The reaction Ru(tmm)(CO)3 → Ru(tmm)(CO)2* + CO* (Ru(tmm)(CO)3 = tricarbonyl(trimethylenemethane)ruthenium) at a full inhibitor layer of 1,3-diisopropylimidazol-2-ylidene (bound by IiPr → IiPr*; 1.3 per nm²) on bare Cu(111) (1.48 nm² cell) was studied in r2SCAN+rVV10 (remark: the inhibitors move aside, over an unknown barrier), where its Bader charge of the reacting Cu atom at the transition state equals 0.13 e, its Bader charge of the reacting Ru atom at the transition state equals 0.62 e and its Bader charge of the reacting C atom at the transition state equals 0.71 e. Within transition-state theory on HSE06-D3(BJ)//r2SCAN+rVV10, the reaction Ru(dmbd)(CO)3 → Ru(dmbd)(CO)2* + CO (Ru(dmbd)(CO)3 = tricarbonyl(2,3-dimethylbutadiene)ruthenium) on amorphous HfO2 with 6.7 F per nm² (1.19 nm² cell, gas at 10 Pa) (remark: r2SCAN+rVV10 missed its lab check on sticking probabilities; one patch of a glass that a learned potential made; the slab has a lower form) is found to have a log10 of the net rate per site in s⁻¹, ignoring competing reactions (150 °C) of -4.2, a log10 of the net rate per site in s⁻¹, ignoring competing reactions (250 °C) of -3.7, a log10 of the net rate per site in s⁻¹, ignoring competing reactions (350 °C) of -3.4 and a log10 of the net rate per site in s⁻¹, ignoring competing reactions (450 °C) of -3.1. Within optB88-vdW//r2SCAN+rVV10, the reaction MoCl5 → MoCl5* (between the inhibitors) at a full inhibitor layer of FC6H4NH2 (bound by FC6H4NH2 → C6H5NF* + ½ H2; 2.7 per nm²) on bare W(110) surface (1.48 nm² cell) (remark: not checked against measurements; the inhibitors move aside, over an unknown barrier) is found to have a reaction energy (from the separated reactants to the adsorbed products) of -3.66 eV. Within transition-state theory on r2SCAN+rVV10, the reaction Hf(NMe2)4 → Hf(NMe2)3* + NMe2* (Hf(NMe2)4 = tetrakis(dimethylamido)hafnium) at a full inhibitor layer of butanethiol (bound by BuSH + OH* → C4H9S* + H2O; 5.5 per nm²) on hydroxylated wurtzite ZnO(0001) (5.6 bridging OH/nm²) (1.44 nm² cell, gas at 10 Pa) (remark: not checked against measurements; from a constrained structure, not a true saddle; the polar slab has an unscreened field; with estimated vibrations) is found to have a log10 of the prefactor of the reaction from the adsorbed state in s⁻¹ (250 °C) of 7.7 and a log10 of the rate constant of the reaction from the adsorbed state in s⁻¹ (250 °C) of -85.7. Within transition-state theory on rev-vdW-DF2//r2SCAN+rVV10, W(CO)6 adsorbed on a full inhibitor layer of aniline (bound by aniline → C6H6N* + ½ H2; 4.5 per nm²) on TiN(100) (clean surface) (1.78 nm² cell, gas at 10 Pa) (remark: not checked against measurements; its electronic state is in doubt; with estimated vibrations) is found to have a log10 of the equilibrium fractional coverage by the intact molecule, ignoring reactions (250 °C) of -11.2. Dicarbonyl(methylcyclopentadienyl)(nitrosyl)molybdenum adsorbed on a full inhibitor layer of (dimethylamino)trimethylsilane (bound by SiMe3(NMe2) + H* → SiC3H9* + C2H7N; 2.8 per nm²) on amorphous SiO2 with 4.1 OH per nm² (1.45 nm² cell) was studied in transition-state theory on r2SCAN+rVV10 (remark: not checked against measurements; one patch of a glass that a learned potential made; the slab has a lower form; with estimated vibrations), where its log10 of the rate constant of molecular desorption in s⁻¹ (150 °C) equals 12.5. Within transition-state theory on r2SCAN+rVV10, the reaction MoCl5 → MoCl4* + Cl* at a full inhibitor layer of butylphosphonic acid (bound by BuPO3H2 → PC4H10O3* + ½ H2; 5.2 per nm²), less one molecule per cell, on bare cubic TaN(100), distorted (1.54 nm² cell, gas at 10 Pa) (remark: not checked against measurements; each molecule is taken to wait as the bound ion; from a constrained structure, not a true saddle; the adsorbed precursor is ionized, so this holds only at about one per cell; the ideal slab's distortion is peculiar to this cell; the reference layer relaxed to a lower form; the top may be a constrained point on the way into the layer; with estimated vibrations) is found to have a Arrhenius activation energy of the reaction from the adsorbed state (400 °C) of 0.67 eV, a log10 of the prefactor of the reaction from the adsorbed state in s⁻¹ (400 °C) of 10.4, a log10 of the rate constant of the reaction from the adsorbed state in s⁻¹ (400 °C) of 5.4 and a log10 of the forward rate per site in s⁻¹, ignoring the reverse reaction (400 °C) of 4.1. Within transition-state theory on HSE06-D3(BJ)//r2SCAN+rVV10, the reaction Ru(dmbd)(CO)3 → Ru(dmbd)(CO)2* + CO (Ru(dmbd)(CO)3 = tricarbonyl(2,3-dimethylbutadiene)ruthenium) on amorphous Si2N2O with 1.7 NH2, 3.4 OH and 3.4 NH per nm² (1.18 nm² cell, gas at 10 Pa) (remark: r2SCAN+rVV10 missed its lab check on sticking probabilities; its edge-sharing tetrahedra may be unusually reactive; one patch of a glass that a learned potential made; the slab has a lower form) is found to have a log10 of the net rate per site in s⁻¹, ignoring competing reactions (150 °C) of -13.2, a log10 of the net rate per site in s⁻¹, ignoring competing reactions (250 °C) of -11.0, a log10 of the net rate per site in s⁻¹, ignoring competing reactions (350 °C) of -9.5 and a log10 of the net rate per site in s⁻¹, ignoring competing reactions (450 °C) of -8.3. The reaction Ru(PhEt)* + H2 → Ru(H2)* + PhEt (with the co-reactant's H-H bond parted) on amorphous Si3N4 with 4.3 NH2 and 4.3 NH per nm², carrying the product of Ru(PhEt)(Et-chd) → Ru(PhEt)* + Et-chd (1.16 nm² cell) was studied in optB88-vdW//r2SCAN+rVV10 (remark: not checked against measurements; its edge-sharing tetrahedra may be unusually reactive; one patch of a glass that a learned potential made; the precursor's own reaction is doubtful; the reference surface relaxed to a lower form; the slab has a lower form; the surface rearranged as it relaxed), where its reaction energy (from the separated reactants to the separated products) equals 0.38 eV. Within optB88-vdW//r2SCAN+rVV10, the reaction C2H3O2* → CH3* + CO2 at a full inhibitor layer of acetic acid (bound by AcOH → C2H3O2* + ½ H2; 7.2 per nm²) on bare Pt(111) surface (1.67 nm² cell) (remark: r2SCAN+rVV10 missed its lab check on layers' densities and losses) is found to have a reaction energy (to the adsorbed products) of 0.20 eV, a reaction energy (to the separated products) of 0.49 eV and a desorption energy of the gaseous product of 0.29 eV. The reaction O-H* + CoCp2 → O-Co(C5H5)* + CpH (CoCp2 = bis(cyclopentadienyl)cobalt) on disordered RuO2 layer on Ru(0001), with 3.8 OH per nm² (a model of ruthenium's native oxide) (1.57 nm² cell, gas at 10 Pa) was studied in transition-state theory on rev-vdW-DF2//r2SCAN+rVV10 (remark: this method missed its lab check on sticking probabilities; crowded by its periodic images; its electronic state is in doubt; one patch of a glass that a learned potential made; the adsorbed molecule is an ion), where its log10 of the rate constant of the reaction from the adsorbed state in s⁻¹ (250 °C) equals -5.4. The initial uptake of (tert-butyl)phosphine with no inhibitor on bare Ge(100), with buckled dimers (p(2×2)) versus amorphous SiO2 with 4.1 OH per nm² (precursor at 10 Pa) was studied in transition-state theory on HSE06-D3(BJ)//r2SCAN+rVV10 (no better than guessing on published processes) (remark: r2SCAN+rVV10 missed its lab check on sticking probabilities; first steps on ideal surfaces, not a film's selectivity; one patch of a glass that a learned potential made; the limits are for a further step that takes 1 s or no time; the slab has a lower form; this approach missed its lab check on selectivity; uptake on SiO2 may be too low; uptake on bare Ge may be too low), where its lower limit of log10 of the uptake rate on bare Ge over that on SiO2 (400 °C) equals 14.1, its lower limit of log10 of the uptake rate on bare Ge over that on SiO2 (500 °C) equals 10.7, its lower limit of log10 of the uptake rate on bare Ge over that on SiO2 (600 °C) equals 8.1, its upper limit of log10 of the uptake rate on bare Ge over that on SiO2 (400 °C) equals 20.3, its upper limit of log10 of the uptake rate on bare Ge over that on SiO2 (500 °C) equals 18.1 and its upper limit of log10 of the uptake rate on bare Ge over that on SiO2 (600 °C) equals 16.2. Within transition-state theory on optB88-vdW//r2SCAN+rVV10, the reaction Ru(chd)(CO)3 → Ru(CO)3* + chd* (Ru(chd)(CO)3 = tricarbonyl(1,3-cyclohexadiene)ruthenium) on bare Co(0001) (0.84 nm² cell, gas at 10 Pa) (remark: r2SCAN+rVV10 missed its lab check on sticking probabilities; crowded by its periodic images; from a constrained structure, not a true saddle; the product can fall back, so it assumes a further step that takes 1 s; with estimated vibrations) is found to have a log10 of the net rate per site in s⁻¹, ignoring competing reactions (150 °C) of 2.5, a log10 of the net rate per site in s⁻¹, ignoring competing reactions (250 °C) of 3.1, a log10 of the net rate per site in s⁻¹, ignoring competing reactions (350 °C) of 2.9 and a log10 of the net rate per site in s⁻¹, ignoring competing reactions (450 °C) of 2.7. The reaction Cl* + PH2(tBu) → PH(tBu)* + HCl (PH2(tBu) = (tert-butyl)phosphine) on chlorine-passivated Si0.5Ge0.5(100)-(2×1) surface with a single Cl on every dimer atom (1.22 nm² cell, gas at 10 Pa) was studied in transition-state theory on HSE06-D3(BJ)//r2SCAN+rVV10 (remark: r2SCAN+rVV10 missed its lab check on sticking probabilities; a lower, reacted state exists; one random arrangement of the alloy), where its log10 of the net rate per site in s⁻¹, ignoring competing reactions (150 °C) equals -4.3, its log10 of the net rate per site in s⁻¹, ignoring competing reactions (250 °C) equals -3.5, its log10 of the net rate per site in s⁻¹, ignoring competing reactions (350 °C) equals -2.9 and its log10 of the net rate per site in s⁻¹, ignoring competing reactions (450 °C) equals -2.5. Within r2SCAN+rVV10, the reaction F* + Hf(MeCp)2Me(OMe) → Me* + Hf(MeCp)2F(OMe) (Hf(MeCp)2Me(OMe) = methoxo(methyl)bis(methylcyclopentadienyl)hafnium) on a-Al2O3 (F coverage: 7.2 nm⁻²) (2.22 nm² cell) (remark: an unconfirmed saddle; one patch of a glass that a learned potential made; the slab has a lower form) is found to have a Bader charge of the reacting Al atom at the transition state of 2.57 e, a Bader charge of the reacting F atom at the transition state of -0.89 e, a Bader charge of the reacting Hf atom at the transition state of 2.33 e and a Bader charge of the reacting C atom at the transition state of -0.76 e. The reaction AlEt3 → AlEt2* + Et* (AlEt3 = triethylaluminium) at a full inhibitor layer of butanethiol (bound by BuSH → C4H9S* + ½ H2; 5.7 per nm²), less one molecule per cell, on bare Ru(0001) (1.57 nm² cell) was studied in r2SCAN+rVV10, where its Bader charge of the reacting Al atom at the transition state equals 2.13 e and its Bader charge of the reacting C atom at the transition state equals -0.36 e. MoO2Cl2 adsorbed on Mo(110), with half a layer of O in threefold hollows (2×1) (1.12 nm² cell) was studied in r2SCAN+rVV10 (remark: a bond of the adsorbed molecule is much longer than in the gas), where its change in the cell's dipole moment on adsorption (positive if its positive end points outward) equals -0.30 e Å, its change in work function on adsorption equals 0.49 eV, its zero-point correction to the adsorption energy equals 0.01 eV and its harmonic entropy of adsorption (250 °C, 1 bar) equals -196 J/(mol K). The reaction O-H* + HfCp(NMe2)3 → O-Hf(C5H5)(NMe2)2* + HNMe2 (HfCp(NMe2)3 = (cyclopentadienyl)tris(dimethylamido)hafnium) on hydroxylated hexagonal La2O3(0001) (10.0 OH/nm²) (1.20 nm² cell) was studied in HSE06-D3(BJ)//r2SCAN+rVV10 (remark: r2SCAN+rVV10 missed its lab check on barriers; the slab has a lower form; the surface has many forms, and lower ones may exist), where its transition-state energy (relative to the separated reactants) equals -1.31 eV. Within transition-state theory on optB88-vdW//r2SCAN+rVV10, the reaction MoO2Cl2 → MoO2Cl* + Cl* at a full inhibitor layer of butanethiol (bound by BuSH + OH* → C4H9S* + H2O; 5.7 per nm²), less one molecule per cell, on wurtzite CoO(0001) with 5.7 bridging OH per nm² (a model of cobalt's native oxide) (1.40 nm² cell, gas at 10 Pa) (remark: not checked against measurements; from a constrained structure, not a true saddle; the top may be a constrained point on the way into the layer; this method nearly closes the oxide's gap; with estimated vibrations) is found to have a log10 of the rate constant of the reaction from the adsorbed state in s⁻¹ (400 °C) of 9.2. MoO2Cl2 adsorbed on H-passivated Ge(100)-2×1 with each dimer atom bonded to one H (1.28 nm² cell, gas at 10 Pa) was studied in transition-state theory on r2SCAN+rVV10 (remark: not checked against measurements), where its log10 of the equilibrium fractional coverage by the intact molecule, ignoring reactions (250 °C) equals -8.8. Within HSE06-D3(BJ)//r2SCAN+rVV10, the reaction N-H* + HfCl4 → N-HfCl3* + HCl on NH2- and H-passivated Si(100)-(2×1) with one of each on every dimer and the NH2 groups lined up on a single side of the row (1.18 nm² cell) (remark: not checked against measurements) is found to have a reaction energy (from the separated reactants to the separated products) of 0.28 eV. The reaction O-H* + MoO2Cl2 → O-MoO2Cl* + HCl at a full inhibitor layer of trimethoxy(propyl)silane (bound by Si(nPr)(OMe)3 + H* → SiC5H13O2* + CH4O; 2.0 per nm²) on a-WO3 surface (4.1 OH nm⁻²) representing the native oxide of tungsten (1.46 nm² cell, gas at 10 Pa) was studied in transition-state theory on r2SCAN+rVV10 (remark: not checked against measurements; from a constrained structure, not a true saddle; one patch of a glass that a learned potential made; with estimated vibrations), where its Arrhenius activation energy of the reaction from the adsorbed state (400 °C) equals 1.16 eV, its log10 of the prefactor of the reaction from the adsorbed state in s⁻¹ (400 °C) equals 13.2, its log10 of the rate constant of the reaction from the adsorbed state in s⁻¹ (400 °C) equals 4.6 and its log10 of the reaction probability per collision (400 °C) equals -8.2.